Simulation summary

Task: estimate the r²SCAN+U result for a neutral Ca vacancy (V_Ca) in CaMn(CO3)2 (R-3, no. 148) (Ca-rich).
Answer: defect formation energy 8.74 eV

Task: estimate the r²SCAN+U result for a neutral La vacancy (V_La) in A-site-ordered perovskite BaLaCo2O6 (La-rich).
Answer: defect formation energy 12.86 eV

Q: What does DFT-r2SCAN give for a neutral Pt vacancy (V_Pt) in L12 Pt3In (Pm-3m, no. 221) (Pt-rich)?
A: The defect formation energy is 1.06 eV.

Task: estimate the DFT-r2SCAN result for a neutral Ta vacancy (V_Ta) in Ta4C3N (Pm-3m, no. 221) (Wyckoff position 3c at (0, 0.5, 0.5), Ta-rich limit).
Answer: defect formation energy 1.53 eV

Q: What does DFT-r2SCAN give for a neutral As vacancy (V_As) in TiAs (P6_3/mmc, no. 194) (Wyckoff 2a, (x, y, z) = (0, 0, 0), As-rich chemical potentials)?
A: The defect formation energy is 3.75 eV.

Q: What does DFT-r2SCAN give for a neutral Nb vacancy in monoclinic AlNbO4 (C2/m) (Nb-rich)?
A: The defect formation energy is 14.52 eV.

Q: What does DFT-r2SCAN give for a neutral Ag vacancy in TbAgAs2 (Pnma) (Ag-rich)?
A: The defect formation energy is 0.54 eV.

Q: What does DFT-r2SCAN give for a neutral Ca vacancy (V_Ca) in Ca4RuO6 (R-3c, no. 167) (Wyckoff 6a, (x, y, z) = (0, 0, 0.25), Ca-rich chemical potentials)?
A: The defect formation energy is 4.47 eV.

Q: What does r²SCAN+rVV10 give for a neutral Sb vacancy (V_Sb) in ScSb3Te6 (R-3m, no. 166) (Sb-rich) (remark: ends as Te on Sb's site beside a vacancy of Te)?
A: The defect formation energy is 1.73 eV.

Q: What does DFT-r2SCAN give for a neutral Ag vacancy (V_Ag) in Ag3Ga2AlSe6 (I-4, no. 82) (Wyckoff position 2c at (0, 0.5, 0.25), Ag-rich limit)?
A: The defect formation energy is 0.75 eV.

Q: What does DFT-r2SCAN give for a neutral Zn vacancy (V_Zn) in Pd2Zn (Pnma, no. 62) (Zn-rich)?
A: The defect formation energy is 2.39 eV.

Q: What does r²SCAN+rVV10 give for a neutral Bi vacancy (V_Bi) in Bi3SbTe6 (R-3m, no. 166) (Bi-rich)?
A: The defect formation energy is 1.73 eV.

Q: What does DFT-r2SCAN give for a neutral O vacancy (V_O) in schafarzikite-type MgSb2O4 (8g site at (0.18, 0.68, 0.25), under O-rich conditions)?
A: The defect formation energy is 3.93 eV.

Q: What does DFT-r2SCAN give for a neutral Al vacancy in AlTi7N8 (Fm-3m) (Al-rich)?
A: The defect formation energy is 1.10 eV.

Q: What does DFT-r2SCAN give for a neutral Bi vacancy (V_Bi) in Bi12SiO20 (I23, no. 197) (Bi-rich)?
A: The defect formation energy is 5.52 eV.

Task: estimate the r²SCAN+rVV10 result for a neutral H vacancy (V_H) in C2H6BaN8O4 (C2/c, no. 15) (8f (0.24, 0.43, 0.59), under hydrogen-rich growth conditions).
Answer: defect formation energy 2.71 eV

Q: What does r²SCAN+rVV10 give for a neutral P vacancy (V_P) in Ba4P3 (Pbam, no. 55) (Wyck. 4f, frac. coords [0, 0.5, 0.1], P-rich regime)?
A: The defect formation energy is 2.35 eV.

Q: What does DFT-r2SCAN give for a neutral La vacancy (V_La) in CaLaPt (F-43m, no. 216) (La-rich)?
A: The defect formation energy is 0.69 eV.

Task: estimate the r²SCAN+rVV10 result for a neutral Pb vacancy (V_Pb) in Pb3Pa2Se8 (C2/m, no. 12) (Wyckoff 2a, (x, y, z) = (0, 0, 0), Pb-rich chemical potentials).
Answer: defect formation energy 1.95 eV

Task: estimate the DFT-r2SCAN result for a neutral Al vacancy (V_Al) in Ca3AlO (Pm-3m, no. 221) (Al-rich).
Answer: defect formation energy 1.01 eV

Q: What does DFT-r2SCAN give for a neutral B vacancy (Vac_B) in CrB-type VB (B-rich)?
A: The defect formation energy is 3.32 eV.

Q: What does DFT-r2SCAN give for a neutral O vacancy (V_O) in SbO(AsO4) (P2_12_12_1, no. 19) (Wyckoff 4a, (x, y, z) = (0.18, 0.61, 0.25), O-rich chemical potentials)?
A: The defect formation energy is 2.59 eV.

Q: What does r²SCAN+rVV10 give for a neutral Si vacancy (V_Si) in orthorhombic SiSe2 (Si-rich)?
A: The defect formation energy is 3.62 eV.

Q: What does DFT-r2SCAN give for a neutral Zn vacancy (V_Zn) in Ba2Zn2F9 (Pnma, no. 62) (Wyckoff position 4c at (0.08, 0.25, 0.74), Zn-rich limit)?
A: The defect formation energy is 8.72 eV.

Task: estimate the r²SCAN+U result for a neutral O vacancy in Ba5Cr5O14 (C2/m) (site 4i at 0.33 0 0.01, O-rich).
Answer: defect formation energy 3.34 eV

Task: estimate the DFT-r2SCAN result for a neutral Au vacancy in Heusler YAu2In (Fm-3m) (Au-rich).
Answer: defect formation energy 0.81 eV

Q: What does DFT-r2SCAN give for a neutral Co vacancy (V_Co) in TiCoAs (Pnma, no. 62) (Co-rich)?
A: The defect formation energy is 0.59 eV.

Q: What does DFT-r2SCAN give for a neutral Mg vacancy in Mg3Cr2Al18 (Fd-3m) (site 8a at 0.12 0.12 0.12, Mg-rich)?
A: The defect formation energy is 0.32 eV.

Q: What does DFT-r2SCAN give for a neutral O vacancy in Ba2CuO2Cl (R-3m) (O-rich)?
A: The defect formation energy is 5.16 eV.

Q: What does DFT-r2SCAN give for a neutral Nb vacancy (V_Nb) in A15 Nb3Al (Pm-3n, no. 223) (Nb-rich)?
A: The defect formation energy is 2.18 eV.

Task: estimate the r²SCAN+rVV10 result for a neutral Sb vacancy (V_Sb) in InSbS3 (Pnma, no. 62) (Sb-rich).
Answer: defect formation energy 3.14 eV

Q: What does DFT-r2SCAN give for a neutral Ti vacancy in Ti4RuRh3 (P4/mmm) (site 2g at 0 0 0.38, Ti-rich)?
A: The defect formation energy is 1.40 eV.